Computed values

r2SCAN+rVV10 gives KAuPaTe4 (P2_1/m, No. 11) a nearest neighbours (Au–Te) of 2.63 Å, a nearest neighbours (Pa–Te) of 3.02 Å and a nearest neighbours (K–Te) of 3.46 Å.
r2SCAN meta-GGA predicts that SrSn(AsO4)2 (C2/m, No. 12) has a nearest neighbours (As–O) of 1.65 Å, a nearest neighbours (Sn–O) of 2.01 Å and a nearest neighbours (Sr–O) of 2.56 Å.
r2SCAN+U gives Ca2Cu3O4Br2 (I4/mmm, No. 139) a nearest neighbours (Cu–O) of 1.92 Å, a nearest neighbours (Ca–O) of 2.45 Å and a nearest neighbours (Ca–Br) of 3.13 Å.
r2SCAN meta-GGA gives FeRh5 (Cmmm, No. 65) a nearest neighbours (Fe–Rh) of 2.66 Å and a nearest neighbours (Rh–Rh) of 2.66 Å.
r2SCAN+rVV10 predicts that Ba2Te3 (P-1, No. 2) has a nearest neighbours (Te–Te) of 3.06 Å and a nearest neighbours (Ba–Te) of 3.47 Å.
r2SCAN meta-GGA gives BaMg4Ag2Au (R-3m) a nearest neighbours (Mg–Au) of 2.65 Å, a nearest neighbours (Mg–Ag) of 2.73 Å and a nearest neighbours (Ba–Mg) of 3.70 Å.
r2SCAN+rVV10 gives Cs3NbTe2S2 (Fmm2, No. 42) a nearest neighbours (Nb–S) of 2.25 Å, a nearest neighbours (Nb–Te) of 2.66 Å and a nearest neighbours (Cs–S) of 3.44 Å.
r2SCAN+rVV10 predicts that Tl6BrCl5 (C2/m) has a nearest neighbours (Tl–Cl) of 3.14 Å and a nearest neighbours (Tl–Br) of 3.27 Å.